Computed values

Calculations on antipolar orthorhombic (Pbca) ZrO2 with In on 6.25% of the cation sites and Nb on 6.25% of the cation sites (stress-free, one quasi-random Zr28In2Nb2O64 cell) with r²SCAN+rVV10 yield an effective coordination number of O of 3.4 and a mean bond length of O of 2.141 Å.
With r²SCAN+rVV10, we obtain for a gain peak (mostly the antisymmetric deformation of CH3 bonded to N; the higher in wavenumber of 2 such) in the infrared difference spectrum (after less before, reacting groups only, field normal to the surface, 20 cm-1 line width) of the step N-H* + Hf(NMe2)4 → N-Hf(NMe2)3* + HNMe2 on (NH2 + H)/AlN(10-10) at full coverage (one NH2 atop each surface Al, one H atop each surface N) (0.9 nm² cell) (remark: not checked against measurements; noisy force constants; the product may have lower forms) an infrared intensity gained (per cell, as that of one line of the same height) of 6.2 km/mol.
With PBE0-D3(BJ), we obtain for gaseous GaH2(NiPr2) a dipole moment of 1.02 D, a HOMO energy of -6.24 eV, a theoretical HOMO-LUMO gap of 5.40 eV, a zero-point energy of 548.0 kJ/mol, a standard entropy at 298 K of 432 J/(mol K) and a harmonic wavenumber of the strongest infrared band of 2002 cm-1.
Calculations on SiH3 on a free-standing MoS2 monolayer (coverage 0.72 per nm², intact) with HSE06-D3//r²SCAN+rVV10 (remark: not checked against measurements; the gap nearly closes, so it's sensitive to the cell and method) yield an adsorption energy (negative if bound) of -0.86 eV.
Calculations on Co at the (10-13)[1-210] symmetric tilt boundary in hexagonal close-packed Ru (substituting for Ru, 4.5 solute atoms per nm²) with PBEsol + Landauer transport (remark: the same calculation in r2SCAN missed its lab check on pure metals' clean boundaries; the functionals differ widely on the added resistance; what a magnetic solute adds depends strongly on the functional; the functionals differ on the solute's moment; may not be converged) yield a specific resistance added to the clean boundary's of 0.042 fΩ m², a specific resistance of 0.362 fΩ m², a mean electron reflection probability of 38.8 % and a Landauer conductance per area of 1.071 ×10¹⁵ S/m².
With ωB97M-V with measured sublimation enthalpies and rev-vdW-DF2's formation energy of the solid, we obtain for the reaction Ni(iPr-amd)2(g) + 4 SiH2I2(g) → NiSi2(s) + 2 CH3CH(CH3)NC(CH3)NC(CH3)CH3(g) + 2 SiI4(g) + 5 H2(g) (iPr-amd: N,N'-diisopropylacetamidinate) (remark: this method missed its lab check) a reaction enthalpy at 298 K of -0.64 eV.
With PBEsol on r²SCAN geometries, we obtain for a neutral tantalum monovacancy in tantalum(III) nitride [P-62m] (rich limits set by the pure elements or spontaneous vacancies, ignoring other compounds) (remark: not checked against measurements) a formation energy (Ta-rich) of 2.95 eV and a formation energy (N-rich) of 0.26 eV.
With transition-state theory on rev-vdW-DF2//r²SCAN+rVV10, we obtain for the reaction C2H3O2* + NH3 → AcOH + NH2* at a full inhibitor layer of acetic acid (bound by AcOH + OH* → C2H3O2* + H2O; 3.4 per nm²) on a-SiO2 with an OH site density of 4.1 sites/nm² (1.45 nm² cell, gas at 10 Pa) (remark: r2SCAN+rVV10 missed its lab check on layers' densities and losses; a higher saddle may lie on the way; one patch of a glass that a learned potential made; the slab has a lower form) a Arrhenius activation energy of the reaction from the adsorbed state (250 °C) of 0.72 eV, a log10 of the rate constant of the reaction from the adsorbed state in s⁻¹ (250 °C) of 4.1, a log10 of the reverse rate constant in s⁻¹ (250 °C) of 8.1 and a log10 of the reaction probability per collision (250 °C) of -7.6.
With rev-vdW-DF2, we obtain for the Langmuir–Hinshelwood step Ti(CH3)Br3* + H* → TiBr3* + CH4* on the Al-terminated (110) face of γ-TiAl (remark: a much lower path may exist) a Ti-C distance in the transition state (breaking bond) of 2.29 Å, a C-H distance in the transition state (forming bond) of 1.59 Å, a magnitude of the transition state's imaginary frequency (rigid slab) of 777 cm-1, a net Bader charge on the adsorbate in the transition state of -1.56 e and a zero-point correction to the forward barrier of -0.02 eV.
Calculations on gaseous AuCl2⁺ (triplet, cation of: gold dichloride) with ωB97M-V//ωB97X-D3(BJ) (remark: the singlet is spin-contaminated, so the true gap is probably about twice this; a ground state's spin is unsure) yield an electronic energy of the singlet relative to the triplet of 0.06 eV.
With HSE06-D3(BJ)//r²SCAN+rVV10, we obtain for the etch step (*O)2(*SiH)SiF + HF(g) → (*O)(*SiH)SiF2 + *OH (HF breaking the Si-O back bond; O inserted in two of its back bonds) on H-terminated Si(100)-(2×1) (one H per dimer atom) (1.18 nm² cell) (remark: its k-points omit Γ, so the gap may be too wide) a theoretical gap of the thin slab with its surface states (before the step) of 2.24 eV, a highest occupied level of the slab (before the step, relative to vacuum) of -5.83 eV, a lowest unoccupied level of the slab (before the step, relative to vacuum) of -3.59 eV and a theoretical gap of the thin slab with its surface states (with the products adsorbed) of 2.28 eV.
Calculations on HgTaS2 [R-3m] (r2SCAN structure) with GGA-PBEsol (remark: without dispersion, so weakly bound layers or chains may lie too far apart; the lattice has imaginary phonons at 295 K in one or more functionals) yield a ballistic conductance per area (across the (0001) plane) of 0.172 ×10¹⁵ S/m², a ballistic conductance per area (across the (10-10) plane) of 0.467 ×10¹⁵ S/m², a ballistic conductance per area (across the (11-20) plane) of 0.463 ×10¹⁵ S/m² and a ballistic conductance per area (across the (10-11) plane) of 0.463 ×10¹⁵ S/m².
With ωB97M-V without VV10//ωB97X-D3(BJ), we obtain for gaseous Cu(OH)(Me-amd) (name: (N,N'-dimethylacetamidinato)(hydroxo)copper) (remark: not checked against measurements) a mean static electronic polarizability of 14.9 Å³.
Calculations on NiCp2 adsorbed on β-Si3N4(0001) with 6.0 NH2 and 6.0 NH per nm² (coverage 0.67 per nm², intact) with ωB97M-V//r²SCAN+rVV10 (remark: not checked against measurements) yield an adsorption energy (negative if bound) of -0.57 eV.
With RPBE//r²SCAN+rVV10, we obtain for the reaction In* + 3 F* + 2 PMe3(g) → In vacancy + InF3(PMe3)2(g) at a top In atom (originally bonded to 6 F) on InF3(01-12) (1.17 nm² cell) (remark: not checked against measurements) an overall reaction energy per atom removed of 1.40 eV.
Calculations on pentakis(dimethylamido)tantalum adsorbed on bare Mo(110) surface (1.12 nm² cell, gas at 10 Pa) with transition-state theory on r²SCAN+rVV10 (remark: the adsorbed molecule has a nearly broken bond) yield a log10 of the equilibrium fractional coverage by the intact molecule, ignoring reactions (250 °C) of 0.0.
With ωB97X-D3(BJ), we obtain for the pre-reaction complex of the gas-phase ligand exchange AlF3 + SiH2Cl2 → AlHF2 + SiHCl2F (singlet) a Al-F distance (bond that the reaction breaks) of 1.67 Å, a Al-F Mayer bond order (bond that the reaction breaks) of 0.97, a Si-H distance (bond that the reaction breaks) of 1.46 Å, a Si-H Mayer bond order (bond that the reaction breaks) of 0.95, a Al-H distance (bond that the reaction forms) of 3.54 Å and a Al-H Mayer bond order (bond that the reaction forms) of 0.00.
With PBEsol on r²SCAN+rVV10 geometries, we obtain for perovskite-phase SrTiO3 ((110) film at -2% biaxial strain, space group Imm2, pseudocubic axes a ≤ b) (remark: not checked against measurements) a mean Born effective charge of O along a of -3.25 e, a mean Born effective charge of O along b of -3.25 e and a mean Born effective charge of O along c of -3.30 e.
Calculations on interstitial N next to interstitial N in monoclinic HfO2 [P21/c] (charge -2, on the O site with 3 Hf at 2.04 to 2.14 Å, atom: O with 4 Hf at 2.10 to 2.57 Å, 2 N at 2.31 to 2.65 Å and 3 O at 2.39 to 2.56 Å, part of the defect) with r²SCAN yield a Bader charge of O (ground state) of -1.29 e.
With detailed balance with unit sticking on optB88-vdW//rev-vdW-DF2, we obtain for CHCNH2 adsorbed on the Co(0001) surface (remark: the same calculation in rev-vdW-DF2 missed its lab check on binding energies) a log10 of the desorption rate constant in s⁻¹ (200 °C) of -13.5, a log10 of the desorption rate constant in s⁻¹ (300 °C) of -8.1 and a log10 of the desorption rate constant in s⁻¹ (400 °C) of -4.4.
Calculations on gaseous MoCl5(NCO) (name: pentachloro(isocyanato)molybdenum) with ωB97M-V without VV10//ωB97X-D3(BJ) yield a dipole moment of 1.03 D.
With RPBE + dilute-defect thermodynamics, we obtain for an aluminum monovacancy in Al3Hf [I4/mmm] (site of multiplicity 4 and symmetry -4m2, D022 structure) (remark: the same calculation in r2SCAN missed its lab check on diffusion in compounds) an effective (Arrhenius) formation energy at 300 °C (stoichiometric crystal) of 2.38 eV, an effective (Arrhenius) formation energy at 300 °C (0.2 at.% excess Al) of 2.87 eV and an effective (Arrhenius) formation energy at 300 °C (0.2 at.% excess Hf) of 2.14 eV.
Calculations on Al-for-Hf substitution in a freestanding 1T-phase HfS2 monolayer with r²SCAN+rVV10 (remark: depends on the cell's size; a carrier spreads over the cell; one charge is never the lowest in HSE06 (negative U); such values missed their lab check) yield a transition level above valence band (+1/0) of -0.20 eV, a transition level below conduction band (+1/0) of 1.83 eV, a transition level relative to the vacuum level (+1/0) of -6.91 eV, a transition level above valence band (0/-1) of 0.22 eV, a transition level below conduction band (0/-1) of 1.40 eV and a transition level relative to the vacuum level (0/-1) of -6.49 eV.
Calculations on C substituting for one Si atom in the outermost atomic layer of Si-terminated NbSi2(10-12) (C relaxes off the site) with rev-vdW-DF2 yield a height of C above the clean surface's top atoms of -0.47 Å, a displacement of C from the lattice site of 1.94 Å, a distance from C to the nearest Si of 1.85 Å, a distance from C to the nearest Nb of 2.27 Å, a Bader charge of C of -2.03 e and a largest displacement of a host atom of 0.39 Å.
Calculations on a freestanding [100]-oriented nanowire, 0.98 nm in diameter, of tantalum monophosphide [I41md] (16 atoms per repeat, as Ta8P8) with r²SCAN (remark: magnetic here, unlike the bulk, perhaps spuriously) yield a largest atomic magnetic moment of 0.45 μB, a lowest atomic magnetic moment (negative if opposed to the largest) of -0.05 μB and a net sum of the atomic magnetic moments (per 16-atom cell) of 0.74 μB.
With B2GP-PLYP-D3(BJ)//ωB97X-D3(BJ), we obtain for the vapor-phase elimination of atomic F from CH2FBr to give CH2Br (remark: not checked against measurements) a bond dissociation energy at 0 K of 4.59 eV.
Calculations on a C atom (bonded to 2 O, and to N of the surface) of intact adsorbed CO2 on clean TiN(100) (coverage 0.86 per nm²) with r²SCAN+rVV10 yield a bond length C-O of 1.27 Å, a bond length C-N (to the surface) of 1.40 Å and a height above the adsorbate-free surface's top heavy atom of 1.3 Å.
Calculations on an In atom (bonded to 5 O; to 6 O without the defect; 2.62 Å from the defect) at an O vacancy holding two H (charge +2; as one H on metal and a hydroxyl; the missing O was bonded to 2 In, 1 Ga and 1 Zn; nearest metals Zn at 2.0 Å, Ga at 2.1 Å, In at 2.6 Å, In at 2.7 Å and Ga at 3.3 Å) in amorphous InGaZnO4 of low density (4.75 g/cm³) with r²SCAN (remark: not checked against measurements; a learned potential made the glass; without the cell's charged background, about 0.2 eV higher per unit of positive charge; with the core hole its sign may differ) yield an initial-state In 1s binding-energy shift (relative to its element's mean in the defect-free film) of 0.27 eV and an initial-state In 1s binding-energy shift (relative to the same atom without the defect) of 0.47 eV.
With r²SCAN, we obtain for iridium [Fm-3m] (under a constant hydrostatic pressure of 4 GPa, in tension along [111], other stresses relaxed, stress and strain counted from the hydrostatic state) a lowest phonon frequency (over a small supercell's wavevectors without the translations, negative if imaginary, at 5% tensile strain) of 2.21 THz and a lowest phonon frequency (over a small supercell's wavevectors without the translations, negative if imaginary, at 7.5% tensile strain) of 0.49 THz.
Calculations on dissociation of adsorbed Al(Me-amd)(C2H5)2 into adsorbed Al(C2H5)2 and adsorbed Me-amd on the Al/Ni-terminated (110) surface of NiAl (Me-amd: N,N'-dimethylacetamidinate) with RPBE//rev-vdW-DF2 yield an energy of the transition state relative to the gas-phase reactant of 0.82 eV.
With ωB97M-V/C-PCM//B3LYP-D4, we obtain for the aqueous cleavage of the Si-O bond of SiF3-OB(OH)3⁻ (a cluster model of borosilicate glass) by F⁻ (3 further explicit waters, etchant at 1 mol/L, associative path) (remark: this method missed its lab check; continuum solvation is poor at so high a charge) a Gibbs energy of the reactant complex relative to the separated reactants (25 °C) of 33.6 kJ/mol, a Gibbs energy of the first transition state relative to the separated reactants (Si-F forms, 25 °C) of 43.4 kJ/mol, a Gibbs energy of the first intermediate relative to the separated reactants (adduct, 25 °C) of -7.3 kJ/mol, a Gibbs energy of the second transition state relative to the separated reactants (Si-O forms, 25 °C) of 26.1 kJ/mol, a Gibbs energy of the second intermediate relative to the separated reactants (adduct, 25 °C) of 12.2 kJ/mol and a Gibbs energy of the third transition state relative to the separated reactants (2 H transfers, 25 °C) of 44.7 kJ/mol.
Calculations on the gas-phase reaction MoOF4 + SiF(OH)(OSiH3)2 → MoO(OSiF(OSiH3)2)F3 + HF (second reactant: a molecular model of a silanol beside a fluoride; surface modeled: silica) with ωB97X-D3(BJ) (ωB97X-V for some structures) yield an activation entropy at 298 K and 1 bar (from separated reactants, singlet path) of -197.2 J/(mol K) and a zero-point contribution to the activation enthalpy (from separated reactants, singlet path) of -4.1 kJ/mol.